Computed values

r2SCAN meta-GGA run on t-ZrO₂:Al (P42/nmc) with 6.25% Al on the cation sublattice and 1.56% charge-compensating V_O on the O sublattice, in-plane lattice fixed to the polar phase's (111) plane at 0% biaxial strain, most stable orientation of this phase, one Zr₃₀Al₂O₆₃ special quasirandom structure (remark: not checked against measurements) finished: mean optical permittivity = 4.92
RPBE run on Fe on Rh(110) in pseudomorphic registry (remark: the same calculation in r2SCAN+rVV10 missed its lab check on wetting) finished: energy per atom to add monolayer 1 from the unstrained bulk metal (negative if it wets) = -0.24 eV, energy per atom to add monolayer 2 from the unstrained bulk metal = 0.29 eV, energy per atom to add monolayer 3 from the unstrained bulk metal = -0.02 eV, change in surface energy from the first monolayer, against the bulk metal = -0.36 J/m², binding energy per atom of the first monolayer against free atoms (positive if bound) = 4.51 eV, energy per atom to bury the first monolayer under the substrate's top layer = 0.04 eV
PBEsol on HSE06 geometries run on baddeleyite-type HfO₂, C interstitial, charge -1, spin 1/2, about C1 symmetry, nucleus: O with 4 Hf at 2.12 to 2.32 Å, 2.64 Å from the atom with the most spin (remark: this charge is never the stable one; the sign means little, as η is near 1) finished: quadrupole coupling eQVzz/h of ¹⁷O = 0.42 MHz
HSE06 on r2SCAN geometries run on amorphous oxide of Ga and Zn in the atomic ratio 1:2, Ga atom (neighbours O at 1.81, 1.81 and 1.92 Å; nearest metal Zn at 2.55 Å; 3.02 Å from the defect) with the most spin in its sphere at an O vacancy holding one H (charge 0; as H on metal; the missing O was bonded to 2 Ga and 1 Zn; nearest metals Zn at 1.6 Å, Ga at 1.8 Å, Zn at 3.0 Å, Ga at 3.0 Å and Zn at 3.4 Å) (remark: a learned potential made the glass; this form is never the stable one in HSE06) finished: net s spin on the atom (in its PAW sphere) = 0.064 electrons, net p spin on the atom (in its PAW sphere) = 0.106 electrons, net d spin on the atom (in its PAW sphere) = 0.020 electrons
harmonic transition-state theory on rev-vdW-DF2 run on cleavage reaction N₂H₄(a) → 2 NH₂(a) on the NH-covered Ir(111) facet (7.8 NH per square nanometre), A = 1.03 nm² (remark: this method missed its lab check on clean surfaces' barriers; the layer rearranges into a higher form than its reference, and a lower one may exist; the barrier may be too high, as the path starts above the reactants' lowest state) finished: log10 of the forward rate constant in s⁻¹ (200 °C) = 7.1, log10 of the forward rate constant in s⁻¹ (300 °C) = 8.0, log10 of the forward rate constant in s⁻¹ (400 °C) = 8.6
transition-state theory on HSE06-D3(BJ)//r2SCAN+rVV10 with a ωB97M-V cluster correction run on H-terminated Si(110) (one H per surface Si atom), etch step (*Si)(*SiH)SiF2 → the surface without it + SiF2(g) (SiF2 leaving; once the site has reacted with 1 HF), in-plane cell area of 1.25 nm² (remark: r2SCAN+rVV10 missed its lab check on barriers) finished: log10 of the rate constant of crossing the barrier in s⁻¹ (25 °C) = -24.9, log10 of the rate constant of crossing the barrier in s⁻¹ (250 °C) = -8.2, log10 of the rate constant of crossing the barrier in s⁻¹ (600 °C) = 0.6
PBE0-D3(BJ) run on gas-phase reaction AlH2(CH3CH(CH3)O) → AlH2(CH3) + CH3CHO finished: magnitude of the transition state's imaginary frequency = 282 cm-1, C-C distance in the transition state (breaking bond) = 2.316 Å, Al-O distance in the transition state (breaking bond) = 1.873 Å, Al-C distance in the transition state (forming bond) = 2.082 Å
harmonic transition-state theory on rev-vdW-DF2 run on H₂* → 2 H* on C₂H₅-precovered Ru(101̄5) (5.9 C₂H₅/nm²), A = 1.35 nm² (remark: this method missed its lab check on clean surfaces' barriers; the layer rearranges into a lower form than its reference; it may split as it lands; the barrier may be too high, as the path starts above the reactants' lowest state; counts from the reactant's rearranged layer; the top may be too high, as its layer is in a higher form than the reactant's; the search may have missed a lower arrangement of the layer) finished: log10 of the forward rate constant in s⁻¹ (200 °C) = 6.7, log10 of the forward rate constant in s⁻¹ (300 °C) = 7.8, log10 of the forward rate constant in s⁻¹ (400 °C) = 8.6
r2SCAN meta-GGA run on Al (space group Fm3̄m), N interstitial migration, rate-limiting transition state for 3D diffusion, N adjacent to 4 Al finished: shortest N-Al distance = 1.84 Å, distance of N from the nearest ideal Al site = 1.55 Å, length of N's hop = 1.52 Å
r2SCAN+rVV10 run on Ti-doped t-Hf₀.₅Zr₀.₅O₂ (P42/nmc, 6.25% Ti on cation sites), in-plane lattice fixed to the polar phase's (111) plane at -2% biaxial strain, most stable orientation of this phase, one Hf₁₅Zr₁₅Ti₂O₆₄ special quasirandom structure (remark: the tetragonal cell is distorted, and is tetragonal only on average) finished: effective coordination number of Ti = 4.2, mean bond length of Ti = 1.883 Å, effective coordination number of Hf = 6.4, mean bond length of Hf = 2.116 Å, effective coordination number of Zr = 6.6, mean bond length of Zr = 2.139 Å
DFT (PBEsol) run on ZnGaInO₄ (space group P2/m), Co interstitial migration, with its cations ordered, path: the lowest for long-range travel along one line, charge +2 (remark: a rival form or path lies close; not checked against measurements) finished: migration volume (positive if pressure raises the barrier) = -1.1 Å³
r2SCAN meta-GGA run on the C54 TiSi2(001) / 7 atomic planes of N-terminated rock-salt TaN(111) / C54 TiSi2(001) junction, listed from the bottom up, matched at 3:7:3 surface cells, strained by up to 0.4%, each crystal's close-packed rows turned from the last one's by 18° then 18°, with a the shortest axis and c the longest (remark: an idealized interface) finished: net Bader charge per area of the lower TiSi2 = 9.1 e/nm², net Bader charge per area of the TaN = -18.2 e/nm², net Bader charge per area of the upper TiSi2 = 9.1 e/nm²
r2SCAN+rVV10 run on Mo(110) (clean surface), tricarbonyl(trimethylenemethane)ruthenium adsorbed on a full inhibitor layer of (dimethylamino)trimethylsilane (bound by SiMe3(NMe2) → SiC5H14N* + ½ H2; 2.0 per nm²), supercell area of 1.54 nm² (remark: not checked against measurements; it binds more strongly between the inhibitors; its electronic state is in doubt) finished: molecular adsorption energy (negative if bound) = -0.34 eV
RPBE-D3//r2SCAN+rVV10 run on Hf(OEt)4 adsorbed on α-cristobalite SiO2(101) with 2.4 OSiMe3 and 2.4 OH per nm², molecularly adsorbed at 0.61 per nm² (remark: not checked against measurements; one of several forms of this termination; counts from the monomer, though the vapour can be largely dimers) finished: adsorption energy (negative if bound) = -0.93 eV
HSE06 on r2SCAN geometries run on amorphous In-Ga-Zn oxide (In:Ga:Zn = 3:1:1), In atom (bonded to 5 O and 1 H; to 6 O without the defect; 2.01 Å from the defect) at an O vacancy holding one H (charge -1; as H on metal; the missing O was bonded to 2 In and 1 Zn; nearest metals In at 1.6 Å, In at 2.1 Å, In at 2.2 Å, Zn at 2.6 Å and Zn at 3.1 Å) (remark: such values missed their lab check, which had only other elements; a learned potential made the glass; it may ionize in a larger cell; metals trap two of the electrons, and in HSE06 such forms are almost never as stable as charge +1) finished: quadrupole coupling C_Q of ¹¹⁵In = -181 MHz
r2SCAN+rVV10 run on wurtzite Al₀.₆₇Sc₀.₃₃N(0001) sandwiched between short-circuited Ru(0001) electrodes, 6-cation-layer film, minority cations ordered in zigzag chains, hcp-Ru electrodes strained to the film lattice, monodomain model with sharp interfaces (remark: not checked against measurements) finished: lower principal strain of the electrode to fit the film (positive if tensile) = 0.3 %, higher principal strain of the electrode to fit the film (positive if tensile) = 0.8 %
r2SCAN meta-GGA run on HfN (space group Fm-3m), Ni migration by the vacancy mechanism, on Hf's site, paired with a vacancy of Hf finished: Bader charge of Ni (at the transition state) = 0.23 e, magnetic moment of Ni (at the transition state) = 0.0 μB, relaxation volume (at the transition state) = 2.1 Å³, shortest Ni-N distance (at the transition state) = 1.96 Å, shortest Ni-Hf distance (at the transition state) = 2.55 Å
RPBE run on P_Si at the (211) twin boundary in C11b WSi₂, 1 solute atom per 0.85 nm² (remark: not checked against measurements) finished: segregation energy from a substitutional site in bulk WSi2 (negative if bound) (most stable site) = -0.54 eV
optB88-vdW//r2SCAN+rVV10 run on bare Co(0001), reaction HfCl4 → HfCl3* + Cl* at a full inhibitor layer of 3-hexyne (bound by hexyne → C6H9* + ½ H2; 3.4 per nm²), less one molecule per cell,, 1.47 nm² cell (remark: not checked against measurements; the top may be a constrained point on the way into the layer) finished: transition-state energy (relative to the separated reactants) = -0.59 eV, shift of the transition-state energy by the inhibitor (inhibited less uninhibited surface, each at its best site) = 1.16 eV
LAK on r2SCAN geometries run on amorphous mixed oxide of indium, gallium and zinc in the atomic proportions 4:2:3, Ga atom (bonded to 4 O at 1.81 to 1.90 Å), quenched, defect-free, sample ID 6 (remark: such values missed their lab check; a learned potential made the glass; the sign means little, as η is near 1) finished: quadrupole coupling C_Q of ⁷¹Ga = -19.1 MHz
scalar-relativistic ωB97M-V run on single gas-phase pair of neutral S and Cd atoms, lowest-energy electronic solution found, head-on encounter, energy as E_CM (remark: not checked against measurements) finished: distance of closest approach (at 1000 eV) = 0.562 Å, distance of closest approach (at 3000 eV) = 0.382 Å
r2SCAN+rVV10 run on adsorbate-free anatase TiO₂(101), reaction Ti* + 2 Al(CH3)3(g) → [2 Al in Ti's place, with 2 CH3 adsorbed]* + Ti(CH3)4(g) at a top Ti atom (originally bonded to 5 O), cell area 1.55 nm² (remark: not checked against measurements; a state may be metastable) finished: reaction energy of the conversion = -1.47 eV
rev-vdW-DF2 run on adsorbed RuF₃ on the Al-terminated (100) surface of RuAl at a preadsorbed Al coverage of 9.3 atoms nm⁻², A = 1.07 nm² (remark: a bond is so stretched that an adsorbate may be little more than its pieces; an adsorbed state may be short-lived) finished: net Bader charge on the adsorbate = -3.84 e, work function change on adsorption = 0.42 eV, highest harmonic wavenumber of the adsorbate = 509 cm-1
CCSD(T)//ωB97X-D3(BJ) run on dissociative ionization of gas-phase BFCl₂ by electron impact to give BCl₂⁺ + F + 2e⁻ (remark: not checked against measurements) finished: thermochemical threshold energy at 0 K = 14.43 eV
DFT-LDA run on Hf₀.₅Zr₀.₅O₂ in the tetragonal P42/nmc phase with 12.5% gadolinium and 12.5% tantalum substitution on the cation sublattice, 0 GPa, Hf₁₂Zr₁₂Gd₄Ta₄O₆₄ quasirandom supercell, single configuration (remark: not checked against measurements) finished: mean optical permittivity = 5.38
BEEF-vdW on rev-vdW-DF2 geometries run on adsorbate-free Cu(111) surface, ordered monolayer of the alkyne C12H5F17 (R-C≡CH → RCC* + ½ H2, R = 1H,1H,2H,2H-perfluorodecyl), 2-molecule cell, 3.64 molecules/nm² (remark: this kind of calculation missed its lab check; such changes were mostly too negative) finished: change in work function on coating = 0.03 eV
DD-r2SCAN run on baddeleyite (ZrO₂), substitutional Te impurity at the O site, 4-coordinate O site, mean O–Zr bond length 2.21 Å, spin-only moments 1 μB (charge +3) and 0 μB (charge +2), charge +2 in a higher-lying local minimum (remark: it has rearranged away from the named sites; one charge is never the lowest (negative U); the host also self-traps holes; such values missed their lab check) finished: emission width at 0 K (hole capture at charge +2) = 0.49 eV
scalar-relativistic MP2 run on single gas-phase pair of neutral S and Lu atoms, state: lowest found, energy reference: free atoms (remark: not checked against measurements) finished: interaction energy (0.45 Å apart) = 2202.5 eV, interaction energy (0.5 Å apart) = 1580.4 eV, interaction energy (0.6 Å apart) = 856.4 eV, interaction energy (0.7 Å apart) = 500.3 eV, interaction energy (0.8 Å apart) = 308.3 eV, interaction energy (0.9 Å apart) = 192.4 eV
r2SCAN+rVV10 on rescaled r2SCAN geometries run on MoC (space group P6̄m2), hydrogen trapped by the molybdenum vacancy, Mo vacancy creation plus H insertion beside 1 C, chemical potentials set by H₂ gas and pure molybdenum (remark: not checked against measurements) finished: solution energy (without zero-point energy) = 5.74 eV, solution energy (with zero-point energy from r2SCAN) = 5.85 eV
r2SCAN meta-GGA run on crystalline germanium (Fd-3m) with 2.0×10²⁰ cm⁻³ of phosphorus impurities occupying 0.463% of the lattice sites, periodically doped with neutral impurities, r2SCAN cell parameters from before doping, excluding SOC, CB edge read at the L point (remark: not checked against measurements) finished: shift of the valence band edge on doping (aligned at the host's cores) = -0.021 eV, spectral weight kept by the valence band edge = 99 %, share of the valence band edge on P = 0.3 %, shift of the conduction band edge on doping (aligned at the host's cores) = -0.037 eV, spectral weight kept by the conduction band edge = 98 %, share of the conduction band edge on P = 1.1 %
ωB97M-V/SMD//B3LYP-D4 with 12 explicit outer waters run on [Zn(NH₃)₂(H₂O)₄]2+ (solvent: water), S = 0 state in an octahedral environment finished: total intrinsic atomic orbital charge on the outer waters = 0.36 e
PBEsol + transition-state theory with r2SCAN vibrations run on AlRe₂ (space group I4/mmm), interstitial Al (remark: the same calculation in r2SCAN missed its lab check on diffusion in compounds; a lower path may exist) finished: log10 of the defect's own diffusion coefficient in cm²/s at 300 °C (in the basal plane) = -4.6